EAM (force field) run on WMoCuAl5 (P4/mmm), -0.8% biaxial strain in the (001) plane finished: volume = 16.1 Å³ per atom